Simulation summary

Crystal & Symmetry & Functional & Enthalpy of formation [eV per atom] \\
\hline
GaAg2Mn3O8 & P2/c & PBE+U & -1.58 \\